Computed values

Calculations on Si(OH)3–OSiH3 + H2O (aqueous Si–O cleavage assisted by H3PO4, SiO2 cluster model) (explicit solvation by 3 further H2O, 1 mol dm⁻³ etchant, by an associative mechanism) with ωB97M-V/C-PCM//B3LYP-D4 (remark: this method missed its lab check; in ωB97M-V/SMD it lies below a neighboring minimum, so is no barrier from that side) yield a relative Gibbs energy of the third transition state (hydrogen transfer, 25 °C, separated reactants = 0) of 82.4 kJ mol⁻¹ and a G(TS4) − G(separated reactants) for Si-O cleavage at 25 °C of 85.5 kJ mol⁻¹.